low-density a-InGaZnO₄ model with ρ = 4.75 g·cm⁻³, In atom (bonded to 5 O; 3.02 Å from the defect) at an O vacancy holding one H (charge +1; as H on metal; the missing O was bonded to 3 In; nearest metals In at 2.2 Å, In at 2.2 Å, In at 3.0 Å, Zn at 3.2 Å and In at 3.7 Å) by DFT-r2SCAN (remark: not checked against measurements; a learned potential made the glass; without the cell's charged background, about 0.2 eV higher per unit of positive charge; with the core hole its sign may differ) -> initial-state In 1s core-level shift (CLS) from the mean In binding energy in the defect-free film 0.24 eV, ΔEB(In 1s, initial state) with respect to the same site in the defect-free cell 0.22 eV